First-principles data

ZnO (space group P6_3mc) doped with 5.9×10²⁰ cm⁻³ of Nb replacing 1.39% of the Zn atoms, q = 0 dopants in a periodic supercell, undoped-host r2SCAN lattice parameters, site symmetry Cs, scalar-relativistic
functional: DFT (r2SCAN)
remark: not checked against measurements; another form is close in energy, and other methods may prefer it
mean energy of the fourth-lowest majority-spin Nb d level in the conduction band (above the valence band edge): 4.18 eV
bottom of the fourth-lowest majority-spin Nb d level in the conduction band (above the valence band edge): 3.84 eV
top of the fourth-lowest majority-spin Nb d level in the conduction band (above the valence band edge): 4.55 eV
filling of the fourth-lowest majority-spin Nb d level in the conduction band: 0.0 %
share on Nb of the fourth-lowest majority-spin Nb d level in the conduction band: 47 %